Simulation summary

| formula | theory | remark | result |
|---|---|---|---|
| isolated In atom on defective free-standing ML 1H-MoS$_{2}$ (one V_S, upper S sublayer) | rev-vdW-DF2 on r²SCAN+rVV10 geometries | not checked against measurements | energy barrier for penetration through the sheet from above, measured from the landing site 6.75 eV; penetration barrier from below, relative to the landing site 6.28 eV |
| single Al adatom on free-standing pristine graphene under 2% biaxial tensile strain | r²SCAN+rVV10 | not checked against measurements | activation energy for penetration of the sheet from the site where it lands 8.27 eV |
| one F atom on free-standing pristine monolayer 1H-WS2 | RPBE-D3(0) on r²SCAN+rVV10 geometries | r2SCAN+rVV10 missed the one such barrier measured; the atom probably desorbs more easily than it passes; partly strain, at r2SCAN+rVV10's lattice constant | barrier to cross the sheet from the site where it first adsorbs 3.92 eV |
| one gallium atom on free-standing monolayer 1H-MoS$_{2}$ with one molybdenum vacancy | r²SCAN+rVV10 | not checked against measurements; the atom falls into the opening, which then holds it; leaving the opening costs more | activation energy for penetration of the sheet from the site where it lands 0.00 eV |
| one vanadium atom on free-standing monolayer 1H-WSe$_{2}$ with one tungsten vacancy | rev-vdW-DF2 on r²SCAN+rVV10 geometries | not checked against measurements; a trap on the path costs more to leave; from below, a trap on the path costs more to leave; leaving the opening costs more; this method shows no barrier at that structure | energy barrier for penetration through the sheet from above, measured from the landing site -0.04 eV; penetration barrier from below, relative to the landing site -0.04 eV |
| isolated strontium atom on a free-standing hexagonal BN monolayer with a divacancy | rev-vdW-DF2 on r²SCAN+rVV10 geometries | not checked against measurements; leaving the opening costs more | activation energy for penetration of the sheet from the site where it lands 3.68 eV |
| one Li atom on suspended single-layer 1H-NbS$_{2}$ with two vertically aligned S vacancies, one per face | rev-vdW-DF2 | not checked against measurements | activation energy for penetration of the sheet from the site where it lands 2.80 eV |
| lone Sc adatom on suspended monolayer graphene with a Stone-Wales defect | RPBE on r²SCAN+rVV10 geometries | not checked against measurements | activation energy for penetration of the sheet from the site where it lands 4.48 eV |